{"compound": "Ti8PtCu3", "space_group": "P4/mmm", "method": "DFT (r2SCAN)", "field gradient Vzz (Pt) [×10²¹ V/m²]": -7.97, "field gradient's asymmetry (Pt)": 0.00}